First-principles data

Crystal, Space group, Case, Method, Remark, Enthalpy of formation [eV atom⁻¹]
Al3Zr3Y2, Amm2, -, SevenNet-0 (machine-learned potential), -, -0.19
VTi2HfSe8, P2, -, DFT (PBE), -, -0.85
WZrS4, -, sheet, DFT (PBE), -, -0.98
MnTiPb2O6, P4/mmm, -, PBE+rVV10L, doubtful: it includes the strain energy of another functional's geometry, -1.91